{"formula": "tetragonal Cs2AgAuCl6", "sg": "I4/mmm", "xc": "HSE06", "high-frequency dielectric constant ε∞": 5.93, "RI": 2.44, "optical anisotropy Δn": 0.846, "sub-bandgap reflectance": 0.175, "electronic polarizability [Å³ per formula unit]": 42.2}
{"formula": "trigonal WMo3Se4S4", "sg": "P3m1", "xc": "r2SCAN and r2SCAN+rVV10", "high-frequency dielectric constant ε∞": 12.1, "ionic dielectric constant": 0.19, "RI": 3.48, "optical anisotropy Δn": 1.404, "sub-bandgap reflectance": 0.307, "electronic polarizability [Å³ per formula unit]": 43.6}